crystal, symmetry, case, method, remark, ionization potential [eV]
Ca3MgSe4 (021), "Cmmm, No. 65", -, r²SCAN+rVV10, -, 5.1
strontium metaphosphate (001), "P21/c, No. 14", -, r2SCAN meta-GGA, -, 8.3
Cu2CdSnSe2S2 (100), "C2, No. 5", -, r²SCAN+rVV10, -, 5.1
K3As2Te4, C2/c, (111) surface, r2SCAN meta-GGA, -, 4.4
SrMg2Cl6 (10-11), "P-31m, No. 162", -, r²SCAN+rVV10, -, 7.7
calcium hydride iodide (001), "P4/nmm, No. 129", -, r²SCAN+rVV10, -, 6.7
thulium sesquisulfide (101), "Pnma, No. 62", -, r²SCAN+rVV10, 4f levels left out, 6.4
Ca2MnGaO5, Ima2, (010) surface, r2SCAN meta-GGA, -, 4.8